First-principles data

r²SCAN predicts that MgNbCo₂ (Fm-3m, cubic) has a Drude plasma frequency of 3.86 eV, a v_F,rms of 4.89 ×10⁵ m/s and an interconnect figure of merit ρλ of 16.8 ×10⁻¹⁶ Ω m².
r²SCAN predicts that Ni₂Zn₁₃ (P-1, triclinic) has a Drude plasma frequency of 5.92 eV, a v_F,rms of 8.47 ×10⁵ m/s, an interconnect figure of merit ρλ of 12.6 ×10⁻¹⁶ Ω m², a smallest intraband plasma frequency of 5.35 eV, a maximum plasma energy ħω_p of 6.57 eV and a best-axis ρλ of 11.0 ×10⁻¹⁶ Ω m².